Calculations on the reaction O-[C3H9Si]* + Si2Cl6 → O-Si(SiCl3)Cl2* + [C3H9Si]Cl at a full inhibitor layer of (dimethylamino)trimethylsilane (bound by SiMe3(NMe2) + H* → SiC3H9* + C2H7N; 0.7 per nm²) on model SiOCH: methylated a-SiO2, 2.8 Si-CH3 nm⁻², 1.4 OH nm⁻² (1.45 nm² surface unit cell) with ωB97M-V//r2SCAN+rVV10 (remark: not checked against measurements; one patch of a glass that a learned potential made; the slab may have a lower form) yield a reaction energy to the adsorbed products, relative to the separated reactants of -0.74 eV and a reaction energy to the fully separated products, referenced to the separated reactants of -0.38 eV. With RPBE//r2SCAN+rVV10, we obtain for the reaction AlI* + F* + SiI4(g) → AlI2* + SiFI3(g) at a top Al atom (originally bonded to 2 O and 2 F) on amorphous Al2O3 with 7.2 F per nm² (1.11 nm² cell) (remark: not checked against measurements; a state may be metastable; one patch of a glass that a learned potential made; the surface is metastable, as it has a lower form) a reaction energy of the ligand's uptake of -0.02 eV. Calculations on the reaction Hf(NEtMe)4 → C12H31HfN4* + H* (by C-H scission; Hf(NEtMe)4 = tetrakis(ethylmethylamido)hafnium) on bare Cu(111) (1.48 nm² cell, gas at 10 Pa) with transition-state theory on rev-vdW-DF2//r2SCAN+rVV10 (remark: this method missed its lab check on sticking probabilities; with estimated vibrations) yield an Arrhenius activation energy for reaction from the adsorbed state (250 °C) of 0.43 eV, a log10 of the rate constant from the adsorbed state in s⁻¹ at 250 °C of 9.5, a log kb (base 10, backward reaction, s⁻¹) at 250 °C of 10.2 and a log10 of the reactive sticking coefficient at 250 °C of -0.4. Calculations on the reactant complex of the gas-phase ligand exchange Ni(acac)2 + BH3 → NiH(acac) + BH2OC(CH3)(CHC(CH3)(O)) (triplet; acac: acetylacetonate) with ωB97X-D3(BJ) yield a B-O internuclear distance for the bond formed in going from reactants to products of 2.97 Å and a Mayer bond index of the B-O bond that the reaction creates of 0.00. Calculations on In substituting for one Si atom at a depth of 1.4 Å in Si-terminated NiSi2(111) with r2SCAN+rVV10 on rescaled rev-vdW-DF2 geometries (remark: the same calculation in rev-vdW-DF2 missed its lab check on pure metals; metastable, as the impurity lies lower away from the site) yield a ΔE_sub (In from InH3(g) − 3/2 H2(g), Si to Si(s)) of -0.67 eV and a segregation energy E_seg with respect to the same type of site at a depth of 4.6 Å (negative if this site is favoured) of 0.48 eV. With PBEsol on r2SCAN geometries, we obtain for Ca substituting for Ta at the unstable stacking fault for 1/2[1-11] slip on (110) in cubic Ta [Im-3m] (remark: not checked against measurements) a segregation energy at the site closest to the fault plane (negative = bound) of -0.567 eV. With DD-PBE0, we obtain for hydrogen interstitial defect in a-In-Ga-O, In/Ga = 1/2 (electron chemical potential at the CBM, ½H2 as the reservoir) (remark: a learned potential made the glass; not checked against measurements) a σ(E_f) at the most stable site across samples, q = +1 of 0.15 eV and a between-sample standard deviation of the formation energy at the energetically most favorable site for charge -1, with the -1 state restricted to the hydride of 0.11 eV. With DFT-HSE06, we obtain for Hf_Zr in polar orthorhombic O2Zr a nearest-neighbour Hf–O distance, charge state +2 of 2.00 Å, a Δr(Hf) from the lattice site, q = +2 of 0.30 Å, a nearest-neighbour Hf–O distance, charge state 0 of 2.05 Å and a Δr(Hf) from the lattice site, q = 0 of 0.01 Å. Calculations on the gas-phase ion-pair formation e⁻ + ZnEt(nPr) → Zn(nPr)⁺ + C2H5⁻ + e⁻ with r2SCAN-D4//ωB97X-D3(BJ) (remark: not checked against measurements) yield a thermodynamic energy threshold E_thr at 0 K of 9.95 eV. With rev-vdW-DF2, we obtain for the reaction Ta((CH3)3CN)(N(CH3)2)3* → Ta((CH3)3CN)(N(CH3)2)2* + N(CH3)2* on Si-terminated TaSi2(10-12) (remark: this method missed its lab check) an activation energy from the adsorbed reactant of 0.53 eV and a transition-state energy referenced to the vapour-phase reactant of -1.76 eV. With r2SCAN+rVV10, we obtain for initially clean Mo(100) after adsorption of 1.3 F atoms per nm² (surface unit cell of 0.79 nm²) (remark: a rebuilt layer, which a real surface needn't reach; r2SCAN+rVV10's magnetism here may be an artefact) a number of back bonds broken in the simulation cell of 2. Calculations on a single Al adatom on Si(111), with one H on each top Si atom with transition-state theory on HSE06//r2SCAN+rVV10 with r2SCAN+rVV10's prefactor (remark: the same calculation in r2SCAN+rVV10 missed its lab check on barriers; the adatom is only metastable, as it can react with the surface; the program warned about an electronic state; only a scale, as the barrier is under 3 kT) yield a single-path hopping rate in the most favourable direction at 25 °C of 2.2e+11 s⁻¹, a single-path hopping rate in the most favourable direction at 100 °C of 3.5e+11 s⁻¹, a single-path hopping rate in the most favourable direction at 250 °C of 6e+11 s⁻¹ and a single-path hopping rate in the most favourable direction at 400 °C of 8e+11 s⁻¹.